Within r²SCAN, N substituting for O adjacent to Sn substituting for Si in α-quartz silica in P3_221 (charge -1, C1 symmetry, atom: the defect's N, with 1 Si and 1 Sn as neighbours) is found to have a largest principal self-force constant with all other atoms frozen of 52.0 eV/Å², a self-force constant along the middle principal axis with the rest of the lattice frozen of 16.6 eV/Å² and an on-site force constant along the softest direction (all other atoms fixed) of 3.04 eV/Å².
Within HSE06//r2SCAN+rVV10, the removal of one surface atom as H2O(g) on originally adsorbate-free amorphous InGaZnO4 following an uptake of 7.7 HBr per nm² (1.16 nm^2 surface supercell) (remark: not checked against measurements; a rebuilt layer, which a real surface needn't reach; an upper bound; one patch of a glass that a learned potential made) is found to have a lowest removal energy found among the sites, with any ligands supplied by the surface of 1.51 eV.
The band of the Si-H stretch of SiH bonded to three Si (one mode per cell) at the reacting site before the step SiH2Cl* → SiH* + HCl(g) (at two bonded surface atoms (Ge-SiH2Cl and Ge-H)) on otherwise H-covered Si(110) (1.3 nm² cell) was studied in rev-vdW-DF2, where its vibrational frequency in the harmonic approximation equals 2058 cm^-1.
Within r2SCAN on r2SCAN+rVV10 geometries, intact adsorbed Si(nPr)Cl3 on uncovered (110) face of molybdenum (coverage = 0.89/nm2) (remark: at best metastable, as a reacted form is lower) is found to have an electron work function (EWF) with adsorbate of 3.81 eV.
Within RPA+rSE@PBEsol//r2SCAN+rVV10, H2S adsorbed on fluorinated monoclinic HfO2(001), with 7.6 bridging F per nm² (coverage 0.95 per nm², intact) (remark: not checked against measurements; one of several forms of this termination; the surface is metastable, as it has a lower form) is found to have an adsorbate binding energy E_b (more negative = stronger binding) of -0.93 eV.
Within r2SCAN on HSE06 geometries, an O interstitial in beta-silicon nitride in P6_3/m (charge +1, spin 1/2, about C1 symmetry, nucleus: Si with 4 N at 1.69 to 1.80 Å, 1.8 Å from the atom with the most spin, the lower in isotropic coupling's size of 2 such) (remark: the isotropic part lacks core polarization) is found to have an A_iso(²⁹Si) of 16.2 MHz and a b(²⁹Si) (A∥ = a + 2b) of -0.67 MHz.
Within r2SCAN+rVV10, a C atom (bonded to H and 2 C, and to Ru of the surface; C-C 1.42 to 1.46 Å, C-surface Ru 2.36 Å) of intact adsorbed thiophene on (0001) face of ruthenium with 25% of its hcp hollows filled by oxygen in a 2×2 superstructure (coverage = 0.99/nm2) (remark: partly dissociated, with a bond stretched by over 18%; a bond of the surface opens) is found to have an internuclear distance of the carbon-hydrogen bond of 1.09 Å and a z − z(top heavy atom of the adsorbate-free surface) of 0.9 Å.